Computed values

formula & case & functional & remark & C_Q (e²qQ/h) of ¹⁷O [MHz] & quadrupolar asymmetry \\
\hline
non-crystalline InGaZnO4 & O atom (bonded to 2 In and 1 Ga; 2.64 Å from the defect) at interstitial H (charge -1; as H on metal; nearest metals Ga at 1.8 Å, In at 1.9 Å, Ga at 2.7 Å, Zn at 3.0 Å and In at 3.1 Å) & r²SCAN & such values missed their lab check; a learned potential made the glass; usually not the lowest form at this charge & 4.21 & 0.45 \\